DFT results

| Crystal | Case | Method | Formed Si-Si bond length in the final state (FS) [Å] | H-Si bond length of the newly formed bond in the product [Å] |
|---|---|---|---|---|
| otherwise H-covered 4H-SiC(0001) | reaction SiH3CH3(g) → SiH2CH3* + H* (dissociative adsorption) at two neighbouring top atoms (bare Si and bare Si), 0.98 nm² cell | r2SCAN+rVV10 | 2.41 | 1.49 |